Task: estimate the rev-vdW-DF2 result for the bond-breaking step CH3CH2I* → C2H5* + I* on oxygen-precovered molybdenum (110), 10.7 O nm⁻² (1.12 nm² surface supercell) (remark: the layer has a lower arrangement that the search missed; the barrier may be too high, as the path starts above the reactants' lowest state; the layer rearranges into a higher form than its reference, and a lower one may exist).
Answer: C-I distance in the transition state (breaking bond) 2.87 Å, magnitude of the transition state's imaginary frequency (rigid slab) 149 cm-1, net Bader charge on the adsorbate in the transition state -0.08 e and zero-point correction to the forward barrier -0.09 eV